r²SCAN+rVV10 run on one Se guest atom on a free-standing graphene sheet with a one-ring, six-atom pore whose 6 pore-edge carbons each hold one H, in its as-landed position finished: max. harmonic vib. freq. of the guest (frozen host) = 225 cm⁻¹, harmonic wavenumber ν̃ of the 2nd highest guest mode (rigid membrane) = 110 cm⁻¹
r²SCAN+rVV10 run on free-standing 1H-WSe₂ monolayer with one top-face Se monovacancy and a single O atom on the sheet, at the penetration transition state (remark: the highest hop lies on one face, not in the crossing; within the noise) finished: harmonic wavenumber ν̃ of the 2nd highest guest mode (rigid membrane) = 76 cm⁻¹
r²SCAN+rVV10 run on one N atom on free-standing graphene with a divacancy rebuilt as three pentagons and three heptagons, at the penetration transition state (remark: bonds of the sheet break open) finished: max. harmonic vib. freq. of the guest (frozen host) = 1450 cm⁻¹, harmonic wavenumber ν̃ of the 2nd highest guest mode (rigid membrane) = 923 cm⁻¹, 3rd highest harmonic vibrational frequency of the guest (sheet fixed) = 260 cm⁻¹